Simulation summary

AlAsSiS (space group P3m1), biaxial ε_∥ = -0.5%, (0001) plane; r2SCAN+D3(BJ); strong-absorption edge at α = 10 × 10⁴ cm⁻¹: 2.921 eV; reflectivity R(λ = 589 nm): 26.60 %; index of refraction at 589 nm: 3.130; absorption index k at 589 nm: 0.000; index of refraction at 193 nm: 2.543; absorption index k at 193 nm: 2.188
BaSr3O8 (space group Pmm2), +2.25% shear strain between [001] and [100]; PBEsol; strong-absorption edge at α = 10 × 10⁴ cm⁻¹: 5.431 eV; reflectivity R(λ = 589 nm): 8.646 %; index of refraction at 589 nm: 1.833; absorption index k at 589 nm: 0.000; index of refraction at 193 nm: 2.176; absorption index k at 193 nm: 0.322
Li8TeSe3O16 (space group P2); DSH; strong-absorption edge at α = 10 × 10⁴ cm⁻¹: 6.714 eV; reflectivity R(λ = 589 nm): 7.012 %; index of refraction at 589 nm: 1.720; absorption index k at 589 nm: 0.000; index of refraction at 193 nm: 2.077; absorption index k at 193 nm: 0.020
Cs4Au2PBi (space group Amm2); HSE06; strong-absorption edge at α = 10 × 10⁴ cm⁻¹: 2.117 eV; reflectivity R(λ = 589 nm): 29.61 %; index of refraction at 589 nm: 3.323; absorption index k at 589 nm: 0.443; index of refraction at 193 nm: 1.136; absorption index k at 193 nm: 1.142
Ag2InGaO4 (silver indium gallium oxide) (space group P-31m); r²SCAN; strong-absorption edge at α = 10 × 10⁴ cm⁻¹: 3.410 eV; reflectivity R(λ = 589 nm): 17.71 %; index of refraction at 589 nm: 2.453; absorption index k at 589 nm: 0.006; index of refraction at 193 nm: 1.267; absorption index k at 193 nm: 0.828
Rb4Te3Se (space group Pm); TASK; strong-absorption edge at α = 10 × 10⁴ cm⁻¹: 2.332 eV; reflectivity R(λ = 589 nm): 17.48 %; index of refraction at 589 nm: 2.437; absorption index k at 589 nm: 0.014; index of refraction at 193 nm: 2.044; absorption index k at 193 nm: 0.707
KAlSiO4 (space group I-4), biaxial ε_∥ = -0.5%, (001) plane; r2SCAN0; strong-absorption edge at α = 10 × 10⁴ cm⁻¹: 9.233 eV; reflectivity R(λ = 589 nm): 3.473 %; index of refraction at 589 nm: 1.458; absorption index k at 589 nm: 0.000; index of refraction at 193 nm: 1.541; absorption index k at 193 nm: 0.000; vs experimental value: unstrained KAlSiO4 (kaliophilite): refractive index 1.532 (at 589 nm, single tabulated index)
cubic perovskite RbCdF3; HSE06; strong-absorption edge at α = 10 × 10⁴ cm⁻¹: 7.269 eV; reflectivity R(λ = 589 nm): 3.293 %; index of refraction at 589 nm: 1.443; absorption index k at 589 nm: 0.000; index of refraction at 193 nm: 1.599; absorption index k at 193 nm: 0.000
Mg3Zn3Se5Te (space group P3m1); PBEsol; strong-absorption edge at α = 10 × 10⁴ cm⁻¹: 2.979 eV; reflectivity R(λ = 589 nm): 23.57 %; index of refraction at 589 nm: 2.873; absorption index k at 589 nm: 0.191; index of refraction at 193 nm: 2.049; absorption index k at 193 nm: 2.143
cubic perovskite LaGaO3; mBEEF; strong-absorption edge at α = 10 × 10⁴ cm⁻¹: 4.323 eV; reflectivity R(λ = 589 nm): 14.21 %; index of refraction at 589 nm: 2.210; absorption index k at 589 nm: 0.000; index of refraction at 193 nm: 2.673; absorption index k at 193 nm: 0.748
ZnGa2O4 (zinc gallium oxide) (space group Cmcm); PBEsol; strong-absorption edge at α = 10 × 10⁴ cm⁻¹: 3.637 eV; reflectivity R(λ = 589 nm): 15.67 %; index of refraction at 589 nm: 2.310; absorption index k at 589 nm: 0.018; index of refraction at 193 nm: 2.674; absorption index k at 193 nm: 0.745; vs experimental value: ZnGa2O4 (spinel, Fd-3m): refractive index 1.936 (single crystal, at 800 nm, ellipsometry)
CsPbI3 (cesium lead iodide) (space group Cmcm), biaxial ε_∥ = -0.8%, (001) plane; PBEsol; strong-absorption edge at α = 10 × 10⁴ cm⁻¹: 2.476 eV; reflectivity R(λ = 589 nm): 23.34 %; index of refraction at 589 nm: 2.870; absorption index k at 589 nm: 0.002; index of refraction at 193 nm: 1.820; absorption index k at 193 nm: 1.240; vs experimental value: unstrained CsPbI3 (phase not stated): refractive index 2.46 (at 435 nm)
TiSn3S6Se2 (space group R-3m); AM05; strong-absorption edge at α = 10 × 10⁴ cm⁻¹: 1.048 eV; reflectivity R(λ = 589 nm): 32.87 %; index of refraction at 589 nm: 3.197; absorption index k at 589 nm: 1.197; index of refraction at 193 nm: 1.772; absorption index k at 193 nm: 2.220
Cd2Zn2SeTe3 (space group P-4m2); r²SCAN; strong-absorption edge at α = 10 × 10⁴ cm⁻¹: 2.481 eV; reflectivity R(λ = 589 nm): 26.12 %; index of refraction at 589 nm: 3.079; absorption index k at 589 nm: 0.185; index of refraction at 193 nm: 1.676; absorption index k at 193 nm: 2.124
KNbO3 (space group Pm-3m), +1% uniaxial strain along [001], other dimensions held; HISS; strong-absorption edge at α = 10 × 10⁴ cm⁻¹: 4.389 eV; reflectivity R(λ = 589 nm): 14.72 %; index of refraction at 589 nm: 2.245; absorption index k at 589 nm: 0.000; index of refraction at 193 nm: 2.337; absorption index k at 193 nm: 1.345; vs experimental value: unstrained KNbO3 (Amm2): refractive index 2.33 (at 633 nm)
MgLi2SiS4 (space group I-42m); r²SCAN; strong-absorption edge at α = 10 × 10⁴ cm⁻¹: 4.710 eV; reflectivity R(λ = 589 nm): 13.44 %; index of refraction at 589 nm: 2.158; absorption index k at 589 nm: 0.000; index of refraction at 193 nm: 2.568; absorption index k at 193 nm: 1.289
MgCd3SeTe3 (space group P3m1); HSE06; strong-absorption edge at α = 10 × 10⁴ cm⁻¹: 3.121 eV; reflectivity R(λ = 589 nm): 19.95 %; index of refraction at 589 nm: 2.608; absorption index k at 589 nm: 0.120; index of refraction at 193 nm: 2.087; absorption index k at 193 nm: 2.200
LiCuPb2Cl6 (lithium copper lead chloride) (space group R3); r²SCAN; strong-absorption edge at α = 10 × 10⁴ cm⁻¹: 3.365 eV; reflectivity R(λ = 589 nm): 13.59 %; index of refraction at 589 nm: 2.168; absorption index k at 589 nm: 0.000; index of refraction at 193 nm: 2.208; absorption index k at 193 nm: 1.612
ThTlAuSe3 (thorium thallium gold selenide) (space group Cmcm); BEEF-vdW; strong-absorption edge at α = 10 × 10⁴ cm⁻¹: 2.208 eV; reflectivity R(λ = 589 nm): 36.44 %; index of refraction at 589 nm: 4.028; absorption index k at 589 nm: 0.260; index of refraction at 193 nm: 1.746; absorption index k at 193 nm: 1.794
ZnHF (space group Pmn21); r²SCAN; strong-absorption edge at α = 10 × 10⁴ cm⁻¹: 3.714 eV; reflectivity R(λ = 589 nm): 12.31 %; index of refraction at 589 nm: 2.081; absorption index k at 589 nm: 0.000; index of refraction at 193 nm: 1.673; absorption index k at 193 nm: 0.727
downeyite (SeO2); GAM; strong-absorption edge at α = 10 × 10⁴ cm⁻¹: 4.075 eV; reflectivity R(λ = 589 nm): 14.53 %; index of refraction at 589 nm: 2.232; absorption index k at 589 nm: 0.000; index of refraction at 193 nm: 1.851; absorption index k at 193 nm: 1.516; vs experimental value: refractive index 1.76 (at 589 nm)
Ba3As2S8 (space group P-3m1), biaxial ε_∥ = -1.5%, (0001) plane; mBJ; strong-absorption edge at α = 10 × 10⁴ cm⁻¹: 3.700 eV; reflectivity R(λ = 589 nm): 16.70 %; index of refraction at 589 nm: 2.382; absorption index k at 589 nm: 0.000; index of refraction at 193 nm: 2.765; absorption index k at 193 nm: 1.704
CsNaI2O6 (space group Pm); HSE06; strong-absorption edge at α = 10 × 10⁴ cm⁻¹: 5.035 eV; reflectivity R(λ = 589 nm): 7.486 %; index of refraction at 589 nm: 1.753; absorption index k at 589 nm: 0.000; index of refraction at 193 nm: 1.955; absorption index k at 193 nm: 0.671
ZrPtS3Se (space group Pm); r2SCAN+rVV10; strong-absorption edge at α = 10 × 10⁴ cm⁻¹: 1.598 eV; reflectivity R(λ = 589 nm): 40.60 %; index of refraction at 589 nm: 4.013; absorption index k at 589 nm: 1.376; index of refraction at 193 nm: 1.569; absorption index k at 193 nm: 1.749
AlB4N5 (space group Imm2); HSE06; strong-absorption edge at α = 10 × 10⁴ cm⁻¹: 8.467 eV; reflectivity R(λ = 589 nm): 12.03 %; index of refraction at 589 nm: 2.062; absorption index k at 589 nm: 0.000; index of refraction at 193 nm: 2.320; absorption index k at 193 nm: 0.013
InAl4BAs6 (space group Cm), at the lattice parameters of InAl4BP6; HSE06; strong-absorption edge at α = 10 × 10⁴ cm⁻¹: 3.508 eV; reflectivity R(λ = 589 nm): 26.91 %; index of refraction at 589 nm: 3.155; absorption index k at 589 nm: 0.044; index of refraction at 193 nm: 2.187; absorption index k at 193 nm: 3.264
Pd2Se3 (palladium selenide) (space group Cmcm); rev-vdW-DF2; strong-absorption edge at α = 10 × 10⁴ cm⁻¹: 1.012 eV; reflectivity R(λ = 589 nm): 45.91 %; index of refraction at 589 nm: 3.726; absorption index k at 589 nm: 2.284; index of refraction at 193 nm: 1.466; absorption index k at 193 nm: 1.550
monoclinic CaGe2O5, under 16 GPa; HSE06; strong-absorption edge at α = 10 × 10⁴ cm⁻¹: 6.645 eV; reflectivity R(λ = 589 nm): 8.441 %; index of refraction at 589 nm: 1.819; absorption index k at 589 nm: 0.000; index of refraction at 193 nm: 2.135; absorption index k at 193 nm: 0.122
columbite-type SnO2, -2.4% axial strain in the [001] direction; HSEsol; strong-absorption edge at α = 10 × 10⁴ cm⁻¹: 5.009 eV; reflectivity R(λ = 589 nm): 10.24 %; index of refraction at 589 nm: 1.941; absorption index k at 589 nm: 0.000; index of refraction at 193 nm: 2.161; absorption index k at 193 nm: 0.357; vs experimental value: unstrained SnO2 (rutile, P42/mnm): refractive index 2 (approximate)
AuCuBi2O2S2 (space group P-4m2), at the lattice parameters of AgCuBi2O2S2; GW (G0W0@r2SCAN); strong-absorption edge at α = 10 × 10⁴ cm⁻¹: 1.794 eV; reflectivity R(λ = 589 nm): 35.28 %; index of refraction at 589 nm: 3.748; absorption index k at 589 nm: 0.787; index of refraction at 193 nm: 2.313; absorption index k at 193 nm: 2.154
CaBi2ZrO6 (space group R3); MVS; strong-absorption edge at α = 10 × 10⁴ cm⁻¹: 3.870 eV; reflectivity R(λ = 589 nm): 16.00 %; index of refraction at 589 nm: 2.333; absorption index k at 589 nm: 0.000; index of refraction at 193 nm: 2.466; absorption index k at 193 nm: 1.457
Ir4Sb4TeS3 (space group R3); revPBE0; strong-absorption edge at α = 10 × 10⁴ cm⁻¹: 2.900 eV; reflectivity R(λ = 589 nm): 34.75 %; index of refraction at 589 nm: 3.872; absorption index k at 589 nm: 0.000; index of refraction at 193 nm: 2.466; absorption index k at 193 nm: 2.836